Calculated properties

[PBEsol] Ba2MgAu6Al (R-3m): bulk modulus B0 = 63 GPa
[PBEsol] ordered Hf0.8Zr0.2Co (P4/mmm): bulk modulus B0 = 152 GPa
[PBEsol] RaRhF6 (R-3m): bulk modulus B0 = 52 GPa
[PBEsol] Co4PdNi3 (C2/m): bulk modulus B0 = 229 GPa
[PBEsol] LiAuC2 (P-6m2): bulk modulus B0 = 56 GPa
[PBEsol] BaTeSe2 (C2/c): bulk modulus B0 = 23 GPa
[MACE-MPA-0 (machine-learned potential)] PtPdNi2SiGe3 (Pm): bulk modulus B0 = 136 GPa
[PBEsol] Ta2RuCo2Ni3 (Amm2): bulk modulus B0 = 257 GPa